Formula  Space group  Case  Method  Remark  Electron effective mass [m₀]
LiBSe2  I-42d  -1% uniaxial strain along [001]  MS0  -  0.41
Pb5Mg2S5Se2  Cm  -  PBEsol  -  0.23
wolframite indium orthoniobate  -  +2% biaxial strain in the (001) plane, other dimensions held  MGGAC  doubtful  1.15
BiAuO2  P2_1/m  -  rev-vdW-DF2  -  0.30
C6H4BCl3N2Se  C2/m  at 1.5 GPa  HSE06+D3(BJ)  -  2.29
caesium bismuth telluride (CsBi4Te6)  C2/m  -1% biaxial strain in the (100) plane  HSE06  -  0.22
phosphorus(III) oxide (P2O3)  P2_1/m  -  r2SCAN+D3(BJ)  -  2.05
calcium squarate (CaC4O4)  I4_1/amd  +1.6% uniaxial strain along [100]  LAK  -  2.07